Calculated properties

Q: What does r2SCAN+rVV10 with HSE06 band edges give for a film of Co2MnGe(100) (Fm-3m) on MnSe(100) (Fm-3m) (remark: this method failed a lab check: a barrier's change between two metals on one substrate)?
A: The Schottky barrier height for electrons is 0.605 eV and the Schottky barrier height for holes is 1.59 eV.